First-principles data

monoclinic HfO2 (P21/c), Ag on Hf's site, net spin 0 μB at charge -1 and 1 μB at charge -2 / HISS (remark: the host also self-traps holes; such barriers missed their lab check, and real ones can be far lower) / classical hole-capture energy barrier from the crossing of the configuration-coordinate curves, initial charge -2: 0.32 eV / Marcus barrier height for hole trapping at the defect with charge -2: 0.21 eV